Computed values

ZnMgO2 (P3m1), Ga(Zn) defect (site 2 of 2), substitution level 1/8 / PBEsol / ΔE_sub: 0.00 eV
ZnCaC2O6 (R-3), Al(C) defect, substitution level 1/8 / r2SCAN (remark: doubtful) / ΔE_sub: 0.00 eV
HfZr2TaS8, Sc substituting for Zr (site 1 of 2) in a sheet, 1 in 4 / r2SCAN / ΔE_sub: -0.66 eV
γ-GaSe (R3m), As(Se) defect (site 1 of 2), doped at 1 in 14, biaxially strained by -1% in the (0001) plane / PET-OMat-S+D3(BJ) (machine-learned potential) / ΔE_sub: 1.31 eV
Al2InP2As (P3m1), Si(As) defect, substitution level 1/9 / LDA (remark: doubtful: it includes the strain energy of another functional's geometry) / ΔE_sub: 2.04 eV
CoSbS (P213), Cl(S) defect, substitution level 1/16 / r2SCAN / ΔE_sub: 1.03 eV
Ag2O (P42/nnm), Pt(Ag) defect, doped at 1 in 16, biaxially strained by -0.8% in the (001) plane / PBEsol / ΔE_sub: 0.76 eV
Al2Ga3As5 (Cm), Fe(Ga) defect (site 1 of 3), substitution level 1/9 / r2SCAN / ΔE_sub: 1.64 eV
WNbS2Se2 (P-6m2), Sb(S) defect, substitution level 1/8 / rev-vdW-DF2 (remark: doubtful: it includes the strain energy of another functional's geometry) / ΔE_sub: 2.68 eV
PbSb2Te4 (R-3m), P(Te) defect (3-fold site), substitution level 1/16 / rev-vdW-DF2 / ΔE_sub: 0.93 eV
CsCl (Pm-3m), Br(Cl) defect, substitution level 1/16 / LDA / ΔE_sub: 0.27 eV
Li2Ca (I41/amd), La(Ca) defect, substitution level 1/8 / MS2 (remark: doubtful: it includes the strain energy of another functional's geometry) / ΔE_sub: 0.58 eV
GaAlN2 (P3m1), C substituting for N (site 6 of 6), 1 in 24 / r²SCAN+rVV10 / ΔE_sub: 4.08 eV
LiAsF6 (R-3), Sn substituting for As, 1 in 4 / WC / ΔE_sub: 1.07 eV
Ge3Si (P3m1), As substituting for Si (site 2 of 2), 1 in 8 / vdW-DF-cx (remark: doubtful: it includes the strain energy of another functional's geometry) / ΔE_sub: 0.35 eV
Ga3In5Ir4 (P-43m), Ge(Ga) defect, substitution level 1/6 / PBEsol / ΔE_sub: 0.20 eV